Computed values

Within DFT (PBEsol), Al<sub>4</sub>PtSn (space group P4/mmm) (same cell size and shape as PtAl<sub>4</sub>Ge) is found to have a density of states N(E) averaged over approximately E<sub>F</sub> ± 0.2 eV of 0.220 states/eV per atom, a Drude ħω_p (rms average over x, y and z) of 4.396 eV, a bare in-plane plasma frequency ω<sub>p</sub>,ab of 4.425 eV, a Drude plasma frequency for light polarized along c of 4.338 eV, a direction-averaged resistivity scaling figure of merit (ρ<sub>0λ</sub>) of 22.25 10⁻¹⁶ Ω m² and an in-plane ρλ product of 22.34 10⁻¹⁶ Ω m².
Within AM05, F<sub>6</sub>GaLa (space group R-3) (remark: doubtful: the cell's symmetry or starting geometry may have kept it from a lower structure) is found to have a volume per atom of 18.7 Å^3/atom.
Within DFT (r2SCAN), LaO<sub>4</sub>Sc<sub>3</sub>Se<sub>4</sub> (space group C2) is found to have a volume per atom of 17.0 Å^3/atom.
Within DFT (r2SCAN), BaIr<sub>2</sub>Pd (space group R3m) is found to have a volume per atom of 23.3 Å^3/atom.
Co<sub>2</sub>Ir (space group P-6m2) was studied in r²SCAN+SOC (remark: not the ground state), where its magnetization M equals 1.39 μB per atom.
Within hybrid DFT (HSE06), AsBiGaIn (space group I2<sub>1</sub>2<sub>1</sub>2<sub>1</sub>) (remark: doubtful: it includes the strain energy of another functional's geometry) is found to have a ΔH<sub>f</sub> of -0.17 eV per atom.
BaScSiF (space group P4/nmm) (+1.5% biaxial strain in the (100) plane) was studied in DFT (r2SCAN), where its lowest Γ-point phonon frequency excluding acoustic modes (imaginary reported as negative) equals 55.71 cm^-1.
AgLaPt<sub>2</sub>Zn (space group F222) was studied in PET-MAD-S 1.6 (machine-learned potential), where its volume per atom equals 20.1 Å^3/atom.
In<sub>2</sub>OSc<sub>6</sub> (space group Fm-3m) was studied in DFT (PBEsol), where its ΔH<sub>f</sub> equals -1.01 eV per atom.
AlN<sub>3</sub>Sc<sub>2</sub> (space group Immm) (at a pressure of 2 GPa) was studied in DFT (PBEsol), where its lattice parameter a equals 3.050 Å, its b-axis lattice constant equals 4.398 Å, its cell length c equals 9.121 Å, its ρ equals 4.313 g/cc, its avg. NN distance r<sub>NN</sub> equals 2.120 Å and its d<sub>min</sub>(N–first shell) equals 2.087 Å.
Within DFT (PBEsol), N<sub>4</sub>Nb<sub>2</sub>RuTi (space group P-3m1) (same cell size and shape as TiMo<sub>2</sub>RuN<sub>4</sub>) is found to have a ρ(300 K) of 76.4 micro-ohm cm.
Within DFT (PBEsol), As<sub>7</sub>In<sub>8</sub>Sb (space group P-4m2) is found to have a ΔH<sub>f</sub> of -0.17 eV per atom.